Computed values

Q: What does r2SCAN give for CaZrP2O8 (C2/m, no. 12)?
A: The E_f is -3.08 eV atom⁻¹.

Q: What does HSE06+D3(BJ) give for C2H7N3O2 (P-1, no. 2)?
A: The E_f is -0.25 eV atom⁻¹.

Task: estimate the HSE06 result for Mn2Fe3Co2Ni3 intermetallic (P4/mmm, no. 123) (remark: doubtful: it includes the strain energy of another functional's geometry).
Answer: E_f 0.12 eV atom⁻¹

Q: What does rMS-RPBEl give for Mg2CdAuZn4 intermetallic (Pm, no. 6) (remark: doubtful: it includes the strain energy of another functional's geometry)?
A: The E_f is -0.13 eV atom⁻¹.

Q: What does rev-vdW-DF2 give for CTl4Cl6O (R3m, no. 160)?
A: The E_f is -0.76 eV atom⁻¹.

Task: estimate the r2SCAN result for calcium iron molybdenum oxide (Ca2FeMoO6) (Fm-3m, no. 225).
Answer: E_f -2.54 eV atom⁻¹

Q: What does LDA give for AgSc3As2Te2 (P-4m2, no. 115) (remark: doubtful: it includes the strain energy of another functional's geometry)?
A: The E_f is -0.72 eV atom⁻¹.

Q: What does r2SCAN+D3(BJ) give for C4Cl6 (C2/m, no. 12)?
A: The E_f is 0.06 eV atom⁻¹.

Task: estimate the LDA result for Ag2PdSe2 (Cmc21) (remark: doubtful: it includes the strain energy of another functional's geometry).
Answer: E_f -0.10 eV atom⁻¹

Q: What does OFR2 give for SrNi2GaAl intermetallic (I-4m2, no. 119)?
A: The E_f is -0.34 eV atom⁻¹.

Task: estimate the vdW-DF-cx result for Mn5Ni intermetallic (P-62m, no. 189) (remark: doubtful: it includes the strain energy of another functional's geometry).
Answer: E_f -0.06 eV atom⁻¹

Task: estimate the PBEsol result for Sr4SO3 (P-43m).
Answer: E_f -2.39 eV atom⁻¹